{"formula": "CoO₄Rh₂", "sg": "Fd3̄m", "case": "neutral missing oxygen atom, O-rich chemical potentials", "xc": "PBE0", "formation energy E_f [eV]": 3.43}